| compound | system | method | remark | result |
|---|---|---|---|---|
| amorphous InGaZnO$_{4}$ | In atom (bonded to 6 O; 3.96 Å from the defect) at interstitial H (charge -1; as a hydroxyl; nearest metals Ga at 2.3 Å, In at 2.8 Å, In at 2.9 Å, In at 3.2 Å and In at 3.3 Å) | LAK on r²SCAN geometries | such values missed their lab check, which had only other elements; a learned potential made the glass; it may ionize in a larger cell; metals trap two of the electrons, and in HSE06 such forms are almost never as stable as charge +1 | C_Q(¹¹⁵In) 130 MHz |
| amorphous In-Ga-Zn oxide (In:Ga:Zn = 5:1:3) | In atom (bonded to 5 O; 2.87 Å from the defect) at interstitial H (charge +1; as a hydroxyl; nearest metals Zn at 2.2 Å, Ga at 2.4 Å, In at 2.5 Å, In at 2.8 Å and In at 2.9 Å) | DFT-r2SCAN | such values missed their lab check, which had only other elements; a learned potential made the glass | C_Q(¹¹⁵In) 271 MHz; η$_{Q}$ 0.50 |
| amorphous mixed oxide of indium, gallium and zinc in the atomic proportions 3:1:2 | In atom (bonded to 6 O at 2.18 to 2.30 Å), undefected host, quenched structure no. 2 | r²SCAN with semicore states | such values missed their lab check, which had only other elements; a learned potential made the glass | C_Q(¹¹⁵In) -84 MHz |
| amorphous indium zinc oxide with an atomic In:Zn ratio of 1:1 | In atom (bonded to 6 O; 2.63 Å from the defect) at interstitial H (charge +1; as a hydroxyl; nearest metals In at 2.5 Å, In at 2.6 Å, In at 2.9 Å, In at 3.2 Å and Zn at 3.2 Å) | LAK on r²SCAN geometries | such values missed their lab check, which had only other elements; a learned potential made the glass; includes a lasting rearrangement of the glass | C_Q(¹¹⁵In) 99 MHz |
| amorphous In-Ga-Zn oxide (In:Ga:Zn = 1:3:6) | In atom (bonded to 5 O; 3.65 Å from the defect) at an O vacancy holding one H (charge -1; as H on metal; the missing O was bonded to 1 Ga and 2 Zn; nearest metals Ga at 1.5 Å, Zn at 1.7 Å, Zn at 1.8 Å, Zn at 2.7 Å and Ga at 3.3 Å) | DFT-r2SCAN | such values missed their lab check, which had only other elements; a learned potential made the glass; metals trap two of the electrons, and in HSE06 such forms are almost never as stable as charge +1; the sign means little, as η is near 1 | C_Q(¹¹⁵In) -130 MHz; η$_{Q}$ 0.97 |
| amorphous In-Zn oxide (In:Zn = 2:1) | In atom (bonded to 5 O at 2.08 to 2.21 Å), defect-free, quenched sample 1 | HSE06 on r²SCAN geometries | such values missed their lab check, which had only other elements; a learned potential made the glass | C_Q(¹¹⁵In) 296 MHz |
| amorphous indium gallium oxide with an atomic In:Ga ratio of 3:1 | In atom (bonded to 6 O; 2.78 Å from the defect) at interstitial H (charge -1; as a hydroxyl; nearest metals In at 2.6 Å, In at 2.7 Å, In at 2.8 Å, In at 2.9 Å and In at 3.1 Å) | DFT-r2SCAN | such values missed their lab check, which had only other elements; a learned potential made the glass; it may ionize in a larger cell; metals trap two of the electrons, and in HSE06 such forms are almost never as stable as charge +1; the sign means little, as η is near 1 | C_Q(¹¹⁵In) 128 MHz; η$_{Q}$ 0.98 |
| amorphous In$_{2}$O$_{3}$ | In atom (with a share of the trapped electrons; neighbours O at 2.11, 2.11, 2.17 and 2.22 Å; nearest metal In at 3.11 Å; 1.99 Å from the defect) at an O vacancy (charge 0; the missing O was bonded to 4 In; nearest metals In at 2.0 Å, In at 2.0 Å, In at 2.4 Å, In at 2.7 Å and In at 4.0 Å) | HSE06 on r²SCAN geometries | such values missed their lab check, which had only other elements; a learned potential made the glass; it may ionize in a larger cell; the sign means little, as η is near 1 | C_Q(¹¹⁵In) -86 MHz; η$_{Q}$ 0.98 |